crystal	space group	method	heat of formation [eV per atom]	experiment
vacancy-ordered double perovskite HfRb<sub>2</sub>Br<sub>6</sub>	No. 225	r2SCAN+rVV10	-1.86	-
AgIn2Te3I	Cm	r2SCAN+rVV10	-0.39	-
Ag<sub>2</sub>SrGe<sub>2</sub>	No. 139	r2SCAN meta-GGA	-0.36	-
LaRh5Si2	Immm	DFT (PBEsol)	-0.80	-
Ga<sub>2</sub>AgTe<sub>3</sub>I	No. 8	r2SCAN+rVV10	-0.36	-
tetragonal AGS	-	r2SCAN meta-GGA	-0.63	formation enthalpy -302.8 kJ/mol (298 K, EMF)
chalcopyrite silver aluminum disulfide	-	r2SCAN meta-GGA	-0.91	-
vacancy-ordered double perovskite rubidium hexachlorozirconate	No. 225	r2SCAN+rVV10	-2.35	-
chalcopyrite AgGaSe2	I-42d	r2SCAN meta-GGA	-0.54	formation enthalpy -239.4 kJ/mol, or -0.6203 eV/atom (298 K, EMF)
chalcopyrite MgSiN2	I-42d	r2SCAN meta-GGA	-1.34	-